KCaCO3F in #187, (11-20) face, 7.7 Å thick film by DFT (LDA) -> calculated energy band gap 3.77 eV
In3P2As in #44, As_P[0] defect, 30-atom supercell, elemental reference states by DFT-r2SCAN (remark: doubtful: it includes the strain energy of another functional's geometry) -> formation energy E_f 0.01 eV
HfWC in #156 by DFT-r2SCAN -> formation enthalpy -0.51 eV/atom
In4GaAlN6 in #156, V_N[0] defect (site 6 of 6), 36-site supercell by DFT-HSE06 -> calculated largest spacing between adjacent energy levels near the Fermi level 1.295 eV, calculated ε(lowest unoccupied) − ε(highest occupied) 0.000 eV
Co in Fm-3m, (001) surface, 20.8 Å film by WC -> magnetization M 1.63 μB/atom
Fe2PCl in P4mm, sheet, 3 layers by DFT (LDA) (remark: doubtful) -> energy of cleavage 0.44 J m-2
lutetium monosulfide, film, in (001) orientation,, slab thickness of about 11 Å by DFT (LDA) -> E_vac − EF 2.82 eV
antimony telluride, 2D sheet by PBEsol+D3(BJ) -> VBM depth below vacuum 4.84 eV